Computed values

Task: estimate the PBEsol result for AgAuGa2Se4 (I-4, tetragonal) (uniaxial strain ∥ [100]: +2.25%, transverse dimensions constant).
Answer: elastic strain energy 3.056 meV per atom and σ_uniaxial (tensile > 0) 1.815 GPa

Q: What does PBEsol give for Bi3As5Te6 (Pm, monoclinic) (-2% (001) biaxial strain)?
A: The elastic strain energy is 5.961 meV per atom and the average of the two in-plane principal stresses (tension taken as positive) is -1.681 GPa.

Q: What does PBEsol give for Pb2CdS3 (I4/mmm, tetragonal) (+1.5% (110) biaxial strain, out-of-plane dimension fixed)?
A: The elastic strain energy is 4.272 meV per atom and the average of the two in-plane principal stresses (tension taken as positive) is 1.949 GPa.

Task: estimate the SevenNet-0 (machine-learned potential) result for Ca4Co3Ir3Pb2 (R-3m, rhombohedral) (+1% (0001) biaxial strain).
Answer: elastic strain energy 1.923 meV per atom and average of the two in-plane principal stresses (tension taken as positive) 1.560 GPa

Q: What does PET-OMAD-S (machine-learned potential) give for ZnInGaSe3Te (P1, triclinic) (-2.4% [100] uniaxial strain)?
A: The elastic strain energy is 1.583 meV per atom and the σ_uniaxial (tensile > 0) is -0.764 GPa.

Q: What does PBEsol give for ordered In0.5Ga0.5P (P3m1, trigonal) (+3% (0001) biaxial strain, out-of-plane dimension fixed)?
A: The elastic strain energy is 20.36 meV per atom and the average of the two in-plane principal stresses (tension taken as positive) is 4.582 GPa.

Task: estimate the PET-OMat-S (machine-learned potential) result for Ru4Cu (Immm, orthorhombic) (+1.2% (001) biaxial strain).
Answer: elastic strain energy 5.776 meV per atom and average of the two in-plane principal stresses (tension taken as positive) 5.533 GPa

Q: What does PET-OMat-S (machine-learned potential) give for IrBiS (P213) (-1.2% uniaxial strain along [001])?
A: The elastic strain energy is 1.879 meV per atom and the σ_uniaxial (tensile > 0) is -2.540 GPa.

Task: estimate the PBEsol result for In3S4 (Fd-3m) (-2% biaxial strain in the (001) plane) (remark: doubtful).
Answer: elastic strain energy 2.946 meV per atom

Q: What does rigid-ion Morse (force field) give for Mg4Zn3O7 (R3m, rhombohedral) (-3% (11-20) biaxial strain)?
A: The elastic strain energy is 20.00 meV per atom and the average of the two in-plane principal stresses (tension taken as positive) is -11.94 GPa.

Q: What does SG4 give for Sc2Se3 (Fddd, orthorhombic) (-2% (001) biaxial strain)?
A: The elastic strain energy is 6.946 meV per atom and the average of the two in-plane principal stresses (tension taken as positive) is -2.408 GPa.

Q: What does rVV10 give for C8H20Cu2I2N4S4 (P-1) (+1.5% biaxial strain in the (010) plane) (remark: doubtful: the cell isn't fully relaxed)?
A: The elastic strain energy is 0.323 meV per atom and the average of the two in-plane principal stresses (tension taken as positive) is 0.302 GPa.

Task: estimate the SG4 result for Sn4PbSe5 (I4/m) (-1.2% uniaxial strain along [100]).
Answer: elastic strain energy 1.149 meV per atom and σ_uniaxial (tensile > 0) -1.139 GPa

Task: estimate the PET-OMAD-S (machine-learned potential) result for Y7In2Se3 (C2/m, monoclinic) (+3% (001) biaxial strain).
Answer: elastic strain energy 10.98 meV per atom and average of the two in-plane principal stresses (tension taken as positive) 2.082 GPa

Q: What does PBEsol give for Cu2GaAlO4 (P-3m1) (+1.6% biaxial strain in the (0001) plane)?
A: The elastic strain energy is 3.500 meV per atom.

Q: What does MACE-MPA-0 (machine-learned potential) give for Nb2Mo2CN3 (P3m1, trigonal) (+2.4% [0001] uniaxial strain)?
A: The elastic strain energy is 9.569 meV per atom and the σ_uniaxial (tensile > 0) is 12.05 GPa.